Computed values

clean NiAl(110) surface, O atom (bonded to C and Si) of intact adsorbed Si(OEt)4, adsorbed at an areal density of 1.08/nm² by RPBE ΔSCF on r2SCAN+rVV10 geometries (remark: not checked against measurements; partly dissociated, with a bond stretched by over 18%; the hole is probably overscreened in this small cell) => core-level O 1s binding-energy shift (relative to O bonded to C and Si in gaseous Si(OEt)4, after adding the adsorbate-free surface's work function) -0.70 eV